Q: What does r2SCAN+rVV10 give for In5CuTe8 (#111) (absolute temperature 300 K)?
A: The lattice thermal conductivity κL is 2.3 W/(m·K), the κL (isotopically pure) is 2.4 W/(m·K), the lattice thermal conductivity κL for 100 nm grains is 1.4 W/(m·K), the lattice thermal diffusivity is 2.0 mm²/s, the volumetric heat capacity at constant volume is 1.18 MJ/(m³ K) and the specific-heat-weighted anharmonic phonon linewidth in percent of frequency is 1.8.

Task: estimate the r2SCAN+U+rVV10 result for CrSr2O3Br (#129) (absolute temperature 600 K).
Answer: lattice thermal conductivity κL 2.2 W/(m·K), κL (isotopically pure) 2.2 W/(m·K), lattice thermal conductivity κL for 100 nm grains 1.8 W/(m·K), lattice thermal diffusivity 0.91 mm²/s, volumetric heat capacity at constant volume 2.41 MJ/(m³ K) and specific-heat-weighted anharmonic phonon linewidth in percent of frequency 5.0